Within r2SCAN+rVV10, a (0001)-oriented surface of Cu3 O2 Tl1 in No. 164 is found to have a γ_surf of 0.4 J m-2.
titanium diantimonide in No. 140 was studied in r²SCAN, where its magnetic moment per atom equals 0.0 μ_B/atom.
Within r²SCAN, the (110) surface of half-Heusler TiCoSb in F-43m (remark: on (110), with the saddle 0.50 eV below the gas) is found to have a ΔE‡_diss from H2(g) (r²SCAN) of 0 eV.
Within r²SCAN, a neutral O vacancy in Ca2PbZrO6 in P-1 is found to have a ΔM_tot per vacancy of 0.00 μB.
Within r²SCAN, Al2 Ni5 Pd1 in No. 123 is found to have a magnetic moment per atom of 0.2 μ_B/atom.
Al1 Cd2 O6 Ta1 in No. 14 was studied in an optimally tuned hybrid with spin-orbit coupling, where its theoretical band gap equals 4.6 eV.
B8 F1 Ga24 N31 in No. 1 was studied in HSE06, where its atomic volume equals 11 Å3/atom.
Within r²SCAN, ThSi2-type yttrium disilicide in No. 141 is found to have a ΔH_f of -0.6 eV per atom.
Ni2 Pt3 Rh3 in No. 229 was studied in r²SCAN, where its ΔH_f equals 0.0 eV per atom.
Within PBEsol, C1 O2 Sc3 in No. 15 is found to have a surface energy of the most stable facet and termination of 1.32 J m-2 and a Φ (lowest-energy face, lowest-energy termination) of 2.04 eV.
Bi1 Ce7 O16 in No. 225 was studied in r²SCAN, where its B_0 equals 184 GPa.
Within r2SCAN+rVV10, Co2 Ni2 Se5 in No. 194 is found to have an atomic volume of 16 Å3/atom.
Within r²SCAN, a (210)-oriented surface of Nb1 Si2 Zr2 in No. 127 is found to have a γ_surf of 2.5 J m-2.
In3 O4 in No. 227 was studied in PBEsol, where its rigidity modulus equals 36 GPa and its elastic modulus equals 98 GPa.
Mn6 Sc1 Sn7 in No. 160 was studied in r²SCAN, where its rigidity modulus equals 25 GPa and its elastic modulus equals 64 GPa.
Within r2SCAN+rVV10, Cd1 Pb2 S3 in No. 164 is found to have a ρ of 7.18 g cm⁻³ and a cohesive energy per atom of 3.47 eV per atom.